When an O atom (bonded to 4 In; 2.39 Å from the defect) at interstitial H (charge -1; as H on metal; nearest metals In at 1.9 Å, In at 2.0 Å, Ga at 2.7 Å, In at 3.1 Å and Zn at 3.2 Å) in amorphous indium gallium zinc oxide with an atomic ratio of In:Ga:Zn = 2:3:1 is calculated with r²SCAN (remark: such values missed their lab check; a learned potential made the glass; usually not the lowest form at this charge; includes a lasting rearrangement of the glass), the quadrupole coupling C_Q of ¹⁷O is -1.96 MHz and the field-gradient asymmetry η is 0.39.

When the loss of one O atom from adsorbed CH2CHCH(CH2)O to the Ir(100) surface, leaving CH2CHCHCH2* and O* is calculated with harmonic transition-state theory on RPBE//rev-vdW-DF2, the log10 of the forward rate constant in s⁻¹ (200 °C) is 7.1, the log10 of the forward rate constant in s⁻¹ (300 °C) is 8.3, the log10 of the forward rate constant in s⁻¹ (400 °C) is 9.1 and the log10 of the backward rate constant in s⁻¹ (300 °C, per site at unit coverages) is 1.0.

When Si-O bond breaking by HF2⁻(aq) in SiO2 modeled as a Si(OH)2F-OSiH3 cluster (no further explicit waters, etchant at 1 mol/L, associative path) is calculated with ωB97M-V/SMD//B3LYP-D4 (remark: this method missed its lab check; with so few waters the separated reactants lie too high, so the etchant seems too reactive), the Gibbs energy of the reactant complex relative to the separated reactants (25 °C) is -10.7 kJ/mol, the Gibbs energy of the first transition state relative to the separated reactants (Si-F forms, 25 °C) is 5.6 kJ/mol, the Gibbs energy of the intermediate relative to the separated reactants (adduct, 25 °C) is -10.5 kJ/mol, the Gibbs energy of the second transition state relative to the separated reactants (Si-O breaks and H transfer, 25 °C) is 23.4 kJ/mol and the Gibbs energy of the product complex relative to the separated reactants (25 °C) is -27.4 kJ/mol.

When oxygen vacancy (V_O) in the vicinity of the Al2SiO5/GaN(0001) interface (2.5 Å into the amorphous Al2SiO5 from interface 2, the N face, (000-1), of GaN against Al2SiO5, at a site bonded to 1 Al + 1 Si) is calculated with TASK (remark: one site in one model; a nearby site is lower; a lower state of another sort isn't counted; not converged with the cell's size; a lower structure may be missing; the same calculation in HSE06 missed its lab check), the effective correlation energy U (charge +1) is -0.26 eV.

When an O atom (neighbours Ga at 1.84 Å (which has 4 O), Ga at 1.84 Å (4 O), Zn at 2.01 Å (4 O)) in amorphous gallium-zinc oxide (1:1 Ga:Zn) (defect-free, quenched sample 8, 1 eV broadening, energy scale calibrated to ZnO's measured peak) is calculated with r2SCAN with half a core hole (remark: such values missed their lab check; a learned potential made the glass), the onset of the O K-edge absorption (where the cross-section reaches 0.25 Mb) is 532.75 eV, the centroid of the O K-edge absorption (over 528 to 548 eV) is 539.11 eV and the peak energy of the O K-edge absorption (the only peak) is 537.4 eV.

We ran r2SCAN molecular dynamics on one impact of a neutral 15 eV Ar atom on single free layer of graphene (incident along the normal, on a line that passes 1.10 Å from C at the top and 1.11 Å from C at the top, slab at 0 K, depths below the host's highest atom, negative above it) (remark: one trajectory, not a mean) and found that its distance from the projectile to its nearest atom (at 1.3 fs) is 3.42 Å, its distance from the projectile to its nearest atom (at 9 fs) is 2.82 Å, its distance from the projectile to its nearest atom (at 16.9 fs) is 2.27 Å, its distance from the projectile to its nearest atom (at 27.2 fs) is 2.00 Å, its distance from the projectile to its nearest atom (at 29.7 fs) is 2.03 Å and its distance from the projectile to its nearest atom (at 63.5 fs) is 3.29 Å.

When dissolved Ir in NbSi2 (space group P6222) (rich limits set by the pure elements or spontaneous vacancies, ignoring other compounds) is calculated with optB86b-vdW on r2SCAN geometries (remark: the same calculation in r2SCAN missed its lab check), the equilibrium activation energy of diffusion by Si vacancies, from its most stable site (Nb-rich) is 2.01 eV and the equilibrium activation energy of diffusion by Si vacancies, from its most stable site (Si-rich) is 4.49 eV.

When the band of the free N-H stretch of hydrogen-bonded NH2 bonded to Ga (one mode per cell) at the reacting site after the step N-H* + HfCl4 → N-HfCl3* + HCl on GaN(10-10) passivated with one NH2 group on every outermost Ga and one H atom on every outermost N (1.0 nm² cell) is calculated with PBEsol (remark: the product may have lower forms), the mean length of the stretching bonds is 1.025 Å.

We ran HSE06 at r2SCAN's lattice on the complex formed by a boron dopant on a magnesium site and a scandium dopant on a magnesium site in MgO (charge 0, C1 symmetry, local vibrational mode: the 2nd highest of 2, an asymmetric O-B-O stretch) (remark: its lab check passed, but had no case like this) and found that its harmonic wavenumber is 824 cm-1.

When an In atom (bonded to 6 O at 2.15 to 2.28 Å) in amorphous In-Ga oxide (In:Ga = 1:2) (defect-free, quenched sample 4) is calculated with r²SCAN (remark: such values missed their lab check, which had only other elements; a learned potential made the glass), the quadrupole coupling C_Q of ¹¹⁵In is -109 MHz and the field-gradient asymmetry η is 0.82.

When O vacancy with 2 added H atoms near the amorphous SiO2/amorphous InGaZnO4 interface (5.6 Å into the amorphous SiO2 from interface 2) is calculated with HSE06 (remark: one site in one model; the passivant doesn't stay bonded at the defect; includes a wider rearrangement of the stack; an unsure charge correction; its depth differs with its charge; not checked against measurements), the passivation reaction energy (negative if exothermic) exchanging atoms with H2 molecules (Fermi level at mid-gap of amorphous InGaZnO4) is -3.87 eV.

We ran r2SCAN with half a core hole on an O atom (neighbours Zn at 1.95 Å (which has 4 O), Zn at 1.99 Å (5 O), Zn at 2.06 Å (5 O), In at 2.16 Å (6 O)) in amorphous indium gallium zinc oxide with an atomic ratio of In:Ga:Zn = 1:1:2 (defect-free, quenched sample 6, 1 eV broadening, energy scale calibrated to ZnO's measured peak) (remark: such values missed their lab check; a learned potential made the glass) and found that its onset of the O K-edge absorption (where the cross-section reaches 0.25 Mb) is 531.75 eV, its centroid of the O K-edge absorption (over 528 to 548 eV) is 539.12 eV, its peak energy of the O K-edge absorption (1st of 4 peaks) is 533.8 eV, its peak energy of the O K-edge absorption (2nd of 4 peaks) is 537.9 eV, its peak energy of the O K-edge absorption (3rd of 4 peaks) is 541.1 eV and its peak energy of the O K-edge absorption (4th of 4 peaks) is 542.9 eV.